When monoclinic Sr2GeO2Te2 (C2/m) is calculated with PBEsol, the E_f is -1.68 eV per atom. When tetragonal Ag2ZnGeTe4 (I-42m) is calculated with HSE06 (remark: doubtful: it includes the strain energy of another functional's geometry), the E_f is -0.25 eV per atom. We ran rMS-RPBEl on monoclinic HfSn2NbS8 (C2/m) and found that its E_f is -0.69 eV per atom. We ran AM05 on trigonal Y3Sb2Te (P-3m1) (remark: doubtful: it includes the strain energy of another functional's geometry) and found that its E_f is -1.27 eV per atom. We ran HSE06 on orthorhombic La4GePTe2 (Imma) (Imma order with 62% unlike pairs) (remark: doubtful: it includes the strain energy of another functional's geometry) and found that its E_f is -1.66 eV per atom. When rhombohedral LiCdSeH (R-3m) is calculated with PET-OMat-S (machine-learned potential), the E_f is -0.46 eV per atom. When monoclinic MnAu4 (C2/m) is calculated with PBEsol (remark: not the ground state), the E_f is -0.04 eV per atom. When trigonal Rb2LiCrI6 (P-3m1) is calculated with r²SCAN (remark: doubtful: it includes the strain energy of another functional's geometry), the E_f is -1.37 eV per atom.